Calculated properties

We ran r2SCAN meta-GGA on a Hg_In center in Pt7In [Fm-3m] (1 in 4) and found that its DOS within ~0.4 eV of EF is 0.978 states/eV per atom.

When a (11-20) slab of Al2BPAs2 [P3m1] (5.6 Å film) is calculated with r2SCAN meta-GGA, the conduction band minimum below the vacuum level is 4.36 eV.

When a Pb_Ag center in BeAg2SnTe4 [I-42m] (1 in 8) is calculated with r2SCAN+SOC (remark: doubtful: it includes the strain energy of another functional's geometry), the ΔE_sub is 0.60 eV.

When Si substituting for O (6-fold site) in hexagonal La2O3 [P-3m1] (1 in 18) is calculated with HSE06 hybrid DFT, the net spin magnetization integrated over the cell is 2 μ_B and the maximum local spin moment is 0.490 μ_B.

When a neutral V_Se center (site 1 of 2) in Cu2ZnSiSSe3 [P1] (40-atom cell) is calculated with r2SCAN meta-GGA, the mean outward relaxation of the nearest neighbours around the defect is -0.699 Å and the largest displacement of a host atom is 1.232 Å.

We ran SevenNet-0+D3(BJ) (machine-learned potential) on CsRbOsO4 [I-4] (remark: doubtful: it relaxed to a cell whose proportions differ from the given one's by over 8%) and found that its V/N is 29.1 Å3/atom.

When Rh3Pt5 [I4/mmm] is calculated with DFT (PBEsol), the DOS within ~0.4 eV of EF is 1.573 states/eV per atom.

We ran HISS+SOC on SrAg2Te2 [I4/mmm] and found that its computed largest gap near EF is 1.512 eV and its computed energy of the lowest unoccupied state relative to the highest occupied state is 1.512 eV.

When Mo2WPt6Cu3 [Cmmm] is calculated with DFT (PBEsol), the bulk modulus K is 255 GPa.

We ran PBEsol+DMFT on niobium disulfide [R-3m] and found that its largest long-lived d-shell local moment in the paramagnetic state is 0.148 μ_B, its largest instantaneous d-shell magnetic moment is 1.676 μ_B and its mass enhancement m*/m is 1.113.

When a neutral H_i center in KAgRuF6 [P312] (27-atom cell) is calculated with SOGGA, the net spin magnetization integrated over the cell is 4.998 μ_B and the maximum local spin moment is 1.453 μ_B.

We ran DFT (PBEsol) on a (11-20) slab of Nb2Ru [P-3m1] (9.0 Å film) and found that its DOS within ~0.2 eV of EF is 0.893 states/eV per atom.

We ran r2SCAN meta-GGA on a sheet of Pt3Se4Te2 (remark: doubtful) and found that its conduction band minimum below the vacuum level is 3.98 eV.

We ran r2SCAN meta-GGA on a (100) slab of marcasite-type nickel diselenide [Pnnm] (12.1 Å film) and found that its mean nearest-neighbour distance is 2.365 Å, its film thickness t from the outermost nuclear positions is 11.60 Å and its minimum nearest-neighbour distance is 2.256 Å.

We ran HSE06 hybrid DFT on LiMnZrS4 [Imma] and found that its net spin moment is 0.57 μ_B/atom.

We ran SevenNet-l3i5 (machine-learned potential) on a (010) slab of In2GaP2Sb [Cm] (8.4 Å film) and found that its surface energy is 0.45 J/m^2.

When a S_P center (site 2 of 5) in In6AlP5Sb2 [R3m] (5% S) is calculated with HSE06 hybrid DFT (remark: doubtful), the net spin magnetization integrated over the cell is 0.004 μ_B and the maximum local spin moment is 0.001 μ_B.

When MgYPd2 [P4/mmm] is calculated with SCAN, the DOS within ~0.4 eV of EF is 0.384 states/eV per atom.

We ran r2SCAN meta-GGA on a neutral La vacancy in La2Cu3PtGe4 [P-4m2] (30-atom cell) and found that its DOS within ~0.4 eV of EF is 0.458 states/eV per atom.

We ran AM05 on Mg2Zn2SnSiO8 [C2/m] and found that its CBM effective mass is 0.31 m₀.

We ran r2SCAN meta-GGA on a Sc_Ru center in B2 ruthenium aluminide (1 in 16) and found that its ΔE_sub is 0.39 eV.

We ran SevenNet-l3i5 (machine-learned potential) on La3CrAl3Ge2 [P-62m] and found that its V/N is 22.4 Å3/atom.

When RuPdGa2 [P4/mmm] is calculated with PET-MAD-S 1.6 (machine-learned potential), the bulk modulus K is 177 GPa.

We ran DFT (PBEsol) on a Ga_N center in pyrite-type platinum pernitride (1 in 16) and found that its computed largest gap near EF is 0.441 eV and its computed energy of the lowest unoccupied state relative to the highest occupied state is 0.000 eV.

When MgSc3Ru2 [P4/mmm] is calculated with optPBE-vdW (remark: doubtful: it includes the strain energy of another functional's geometry), the formation enthalpy is -0.48 eV per atom.

We ran MACE-MPA-0 (machine-learned potential) on HfZrTaWSi2 [Pmn2_1] and found that its G_VRH is 107.0 GPa, its VRH Young's modulus is 271.7 GPa, its highest zone-center phonon frequency of the computed cell is 374.1 cm^-1, its ΔE_mix vs. Pmn21 Hf2TaWSi2 and Pmn21 Zr2TaWSi2 is 0.082 meV per atom, its VRH Poisson's ratio is 0.269 and its longitudinal acoustic velocity (polycrystalline average) is 5.518 km s⁻¹.

When a Hf_Ta center (site 1 of 3) in Ta6MoC7 [C2/m] (1 in 18) is calculated with DFT (PBEsol), the ΔE_sub is -0.76 eV.

We ran HSE06 hybrid DFT on a (100) slab of SrCaAg [I4mm] (9.5 Å film) and found that its computed band gap is 0.00 eV.

When a Sn_Bi center in RbGaBiH [P3m1] (1 in 9) is calculated with r2SCAN+rVV10, the computed energy of the lowest unoccupied state relative to the highest occupied state is 0.000 eV.

We ran r2SCAN meta-GGA on the (010) surface of RbAgH2Br4 [I222] (12.1 Å film) and found that its IP is 6.08 eV.

When Cs2MgBr2Cl2 [I4/mmm] is calculated with DFT (PBEsol), the polycrystalline shear wave velocity is 1.486 km s⁻¹ and the ΘD (elastic) is 154.9 K.

We ran r2SCAN+D3(BJ) on Ta3VN4 [P-6m2] (remark: doubtful: it includes the strain energy of another functional's geometry) and found that its formation enthalpy is -1.36 eV per atom.